First-principles data

Formula	Space group	Case	Theory	Remark	Result
trigonal Ni2Al3	P-3m1	vacancy-assisted Ga migration, at an Al lattice site with a paired Al vacancy, rich limits bounded by the pure elements or by spontaneously forming vacancies, no competing compounds included	PBEsol on r2SCAN geometries	the same calculation in r2SCAN missed its lab check; an upper bound; diffusion in real samples may be far faster	activation energy for diffusion including vacancy formation in the nickel-rich limit 2.67 eV; activation energy for diffusion including vacancy formation in the aluminum-rich limit 3.71 eV
trigonal Ta2N	P-31m	vacancy-assisted Rh migration, at a Ta lattice site with a paired Ta vacancy, rich limits bounded by the pure elements or by spontaneously forming vacancies, no competing compounds included	PBEsol on r2SCAN geometries	the same calculation in r2SCAN missed its lab check; diffusion in real samples may be far faster	activation energy for diffusion including vacancy formation in the tantalum-rich limit 5.67 eV; activation energy for diffusion including vacancy formation in the nitrogen-rich limit 4.08 eV
cubic Mo3Al	Pm-3n	vacancy-assisted Nb migration, at a Mo lattice site with a paired Mo vacancy, rich limits bounded by the pure elements or by spontaneously forming vacancies, no competing compounds included	RPBE on r2SCAN geometries	the same calculation in r2SCAN missed its lab check; an upper bound; diffusion in real samples may be far faster	activation energy for diffusion including vacancy formation in the molybdenum-rich limit 6.26 eV; activation energy for diffusion including vacancy formation in the aluminum-rich limit 5.96 eV
cubic Ag	Fm-3m	vacancy-assisted Rh migration, substituting for Ag, as a complex with a vacant Ag site	optB86b-vdW on r2SCAN geometries	the same calculation in r2SCAN missed its lab check on differences between solutes	Q with thermal equilibrium vacancies 2.20 eV; Q at fixed vacancy concentration 1.26 eV
cubic ScAl	Pm-3m	vacancy-assisted Y migration, at a Sc lattice site with a paired Sc vacancy, rich limits bounded by the pure elements or by spontaneously forming vacancies, no competing compounds included	optB86b-vdW on r2SCAN geometries	the same calculation in r2SCAN missed its lab check; the whole cell distorts, so it may depend on the cell's size; an upper bound; diffusion in real samples may be far faster	activation energy for diffusion including vacancy formation in the scandium-rich limit 2.63 eV; activation energy for diffusion including vacancy formation in the aluminum-rich limit 1.68 eV
cubic NiAl	Pm-3m	vacancy-assisted Cr migration, at a Ni lattice site with a paired Ni vacancy, rich limits bounded by the pure elements or by spontaneously forming vacancies, no competing compounds included	RPBE on r2SCAN geometries	the same calculation in r2SCAN missed its lab check; an upper bound; diffusion in real samples may be far faster	activation energy for diffusion including vacancy formation in the nickel-rich limit 3.43 eV; activation energy for diffusion including vacancy formation in the aluminum-rich limit 2.39 eV
Al3Sc	Pm-3m	Be migration by the vacancy mechanism, on Al's site, paired with a vacancy of Al, rich limits set by the pure elements or spontaneous vacancies, ignoring other compounds	PBEsol on r2SCAN geometries	the same calculation in r2SCAN missed its lab check; diffusion in real samples may be far faster	activation energy for diffusion including vacancy formation in the aluminum-rich limit 2.68 eV; activation energy for diffusion including vacancy formation in the scandium-rich limit 2.04 eV
ZrN	Fm-3m	Pd migration by the vacancy mechanism, on N's site, paired with a vacancy of N, rich limits set by the pure elements or spontaneous vacancies, ignoring other compounds	DFT (r2SCAN)	this method missed its lab check; diffusion in real samples may be far faster	activation energy for diffusion including vacancy formation in the zirconium-rich limit 3.35 eV; activation energy for diffusion including vacancy formation in the nitrogen-rich limit 5.57 eV
cubic PtAl2	Fm-3m	vacancy-assisted Ta migration, at an Al lattice site with a paired Al vacancy, rich limits bounded by the pure elements or by spontaneously forming vacancies, no competing compounds included	RPBE on r2SCAN geometries	the same calculation in r2SCAN missed its lab check; diffusion in real samples may be far faster	activation energy for diffusion including vacancy formation in the platinum-rich limit 2.01 eV; activation energy for diffusion including vacancy formation in the aluminum-rich limit 3.33 eV
ZrSi2	Cmcm	Zn migration by the vacancy mechanism, on Si's site, paired with a vacancy of Si, axes c < a < b, rich limits set by the pure elements or spontaneous vacancies, ignoring other compounds	DFT (r2SCAN)	this method missed its lab check; diffusion in real samples may be far faster	activation energy for diffusion including vacancy formation in the zirconium-rich limit 1.48 eV; activation energy for diffusion including vacancy formation in the silicon-rich limit 2.27 eV
Hf	P63/mmc	Cd migration by the vacancy mechanism, on Hf's site, paired with a vacancy of Hf	RPBE on r2SCAN geometries	the same calculation in r2SCAN missed its lab check on differences between solutes	Q with thermal equilibrium vacancies 3.03 eV; Q at fixed vacancy concentration 0.79 eV
Ti2AlC	P63/mmc	Sc migration by the vacancy mechanism, on Al's site, paired with a vacancy of Al	PBEsol on r2SCAN geometries	the same calculation in r2SCAN missed its lab check; a structure wasn't relaxed in its final electronic state; diffusion in real samples may be far faster	activation energy for diffusion including the vacancy formation energy relative to bulk aluminum 4.00 eV